Simulation summary

Compound	Symmetry	Case	Method	Remark	O K-edge energy at the first inflection point (full core hole) [eV]	Position of the first O K-edge XANES peak (full core hole) [eV]	Position of the most intense feature in the oxygen K-edge spectrum calculated with a full 1s hole [eV]
NbRuSr2O6	I4_122, No. 98	element: O, hole: whole	r2SCAN, with a whole hole	may be 1 to 2 eV off in a magnet with no gap	530.5	531.5	535.7